DFT results

HfZrO4 [P21], Ta on Hf's site, an ordered alloy by r²SCAN -> tantalum Bader net charge at a total defect charge of +1 3.05 e, tantalum Bader net charge at a total defect charge of 0 2.69 e, tantalum Bader net charge at a total defect charge of -1 2.35 e, tantalum Bader net charge at a total defect charge of -2 1.98 e, tantalum Bader net charge at a total defect charge of -3 1.85 e